## Ag4YLa5 (#123)
HSE06 hybrid DFT results
near-Fermi-level density of states (DOS, window half-width ≈ 0.2 eV): 0.798 states/eV per atom

## La2PtPd2 (Immm), (001) surface, 4.0 Å film
r2SCAN meta-GGA results
near-Fermi-level density of states (DOS, window half-width ≈ 0.2 eV): 1.014 states/eV per atom

## Zr3Te2 (#139), neutral zirconium vacancy (13-fold site), 25-atom supercell, Zr-rich conditions
rVV10 results
formation energy: 2.38 eV

## ordered ZrTe0.5Se0.5 (#38)
PET-OMat-S (machine-learned potential) results
formation energy per atom: -1.03 eV atom⁻¹

## Tl2CuAgCl6 (#139), germanium replacing thallium, 1/8 substitution
DFT (PBEsol) results
remark: doubtful: the cell's symmetry or starting geometry may have kept it from a lower structure
substitution energy: 1.48 eV

## BiIn5Mg2 (#55), neutral indium vacancy (site 1 of 3), 32-atom simulation cell
SG4 results
near-Fermi-level density of states (DOS, window half-width ≈ 0.4 eV): 0.459 states/eV per atom

## AgAuSc (110) surface (#107), film 9.9 angstroms in thickness
TM results
near-Fermi-level density of states (DOS, window half-width ≈ 0.2 eV): 0.602 states/eV per atom

## Mn2LaBSi2 (#123), neutral silicon-on-boron antisite defect, 24-atom simulation cell
r2SCAN meta-GGA results
average outward displacement of the defect's nearest neighbors: 0.126 Å
max. displacement of host atoms: 0.126 Å

## Sc5Co2Te (Fmmm)
vdW-DF2 results
near-Fermi-level density of states (DOS, window half-width ≈ 0.4 eV): 1.036 states/eV per atom

## In7As5Sb2 (#71)
r2SCAN+SOC results
near-Fermi-level density of states (DOS, window half-width ≈ 0.4 eV): 0.485 states/eV per atom

## ScSbTe (001) surface (#62), film 14.5 angstroms in thickness
r2SCAN meta-GGA results
specific surface energy: 0.47 J m-2

## CuLuO2 (#194), titanium replacing lutetium, 1/8 substitution
r2SCAN meta-GGA results
remark: doubtful: the run may have ended in a false, metastable or unconverged electronic or spin state
maximum spin magnetic moment on a single atom: 0.787 μ_B

## ordered Zr0.5Ti0.5NiGe2 (#99), bismuth replacing germanium (site 1 of 3), 1/16 substitution
DFT (PBEsol) results
near-Fermi-level density of states (DOS, window half-width ≈ 0.4 eV): 0.674 states/eV per atom

## ScO (11-20) surface (#166), film 4.9 angstroms in thickness
DFT (PBEsol) results
workfunction: 2.95 eV

## AlAg2NaF6 (#148), neutral hydrogen in an interstitial position, 30-atom simulation cell
r2SCAN+D3(BJ) results
total magnetization of the cell: 1 μ_B
maximum spin magnetic moment on a single atom: 0.242 μ_B

## SnGaMg4 (101) surface (#123), film 11.4 angstroms in thickness
HSE06 hybrid DFT results
remark: doubtful: it includes the strain energy of another functional's geometry
specific surface energy: 0.60 J m-2